Computed values

Q: What does r2SCAN molecular dynamics give for the recoil ejection of HfF5 from the surface of monoclinic-phase HfO₂ (1̄11), bare prior to replacing O with 2 F (10.7 per square nanometre) (collective kick of the HfF₅ unit (shared ligands in) along the surface normal, outward, 2 Hf–F and 3 F–Hf bonds to the surface, Hf at −1.89 Å relative to the highest atom, 1.31 nm² cell, 0 K, one 8.789 eV trajectory) (remark: may be off, as the trajectory didn't conserve energy well)?
A: The ejection angle from the surface normal as the HfF₄ clears the surface is 3 degrees, the tangential translational energy of the HfF₄ fragment as it breaks free of the surface is 0.00 eV, the internal kinetic energy E_kin,int of HfF₄ on clearing the surface is 1.02 eV, the E_k(slab) when the HfF₄ gets clear of the surface is 2.34 eV and the max. displacement in the slab as the HfF₄ group gets clear is 1.21 Å.